Simulation summary

formula; space group; case; method; remark; result; experiment
TiNb3C2; P3m1; -; PBEsol+DMFT; -; "largest screened d-shell local moment in the paramagnetic phase 0.092 μB; max. instantaneous d moment 1.696 μB; mass enhancement m*/m 1.092"; -
Li2PtO3; C2/m; at 15 GPa; SevenNet-l3i5 (machine-learned potential); -; volume per atom 8.6 Å3/atom; -
Li2TlAsI6; R-3, rhombohedral; -; r2SCAN; doubtful; average electron effective mass 0.55 m0; -
ScTaN2O; Fmm2, orthorhombic; -; HSE06; -; calculated smallest valence-to-conduction band gap at the same k-point 2.804 eV; -
Cd2MnTe3; P63mc, hexagonal; -; HSE06; not the ground state; "reciprocal of the direction-averaged inverse hole effective mass 0.285 m0; maximum local spin moment 4.684 μB"; -
NbAl3; Pm-3m, cubic; -; WC; -; calculated E_gap 0.00 eV; NbAl3 (tI8 (Al3Ti type), I4/mmm): band gap = 0 eV (a metal, no gap)
TaMoCN; Pmm2, orthorhombic; -; r2SCAN; -; calculated E_gap 0.00 eV; -
TaSi3CGe3; R3m, rhombohedral; -; HSE06; -; DOS within ~0.2 eV of EF 0.172 states/eV per atom; -
Sc3AlN4; Cmmm, orthorhombic; biaxially strained by -1% in the (001) plane; M05-2X; -; calculated E_gap 4.09 eV; -
ZrGaAl2; I4/mmm, tetragonal; at 20 gigapascals; PBEsol; -; softest optical mode frequency at q = 0 (negative if unstable) 103.3 cm^-1; -
HfIrCu4; F-43m, cubic; -; PBEsol; -; "direction-averaged ωp 3.578 eV; directionally averaged resistivity–mean free path product 11.12 10⁻¹⁶ Ω m²; νH 0.335; aggregate compressional wave velocity VP 4.780 km s⁻¹; shear sound speed (polycrystalline) 2.384 km s⁻¹; Debye temperature from elastic wave velocities 339.6 K"; -
SnPbSi4C2Ge4; Cm; -; HSE06; doubtful: it includes the strain energy of another functional's geometry; enthalpy of formation 0.35 eV per atom; -